Computed values

C9H3BCl4F2N2 (space group P-1, #2), at 1.5 GPa by HSE06+D3(BJ) -> calculated lowest direct bandgap 2.091 eV
C10H10F6BrN2P (space group C2/m, #12) by HSE06+D3 -> calculated lowest direct bandgap 5.401 eV